Calculated properties

| Formula | Space group | Theory | P 3p orbital occupancy per atom | Phosphorus 3p band centre (filled states only, Fermi level at zero) [eV] |
|---|---|---|---|---|
| TlSc2P | No. 166 | r²SCAN | 4.0 | -3.30 |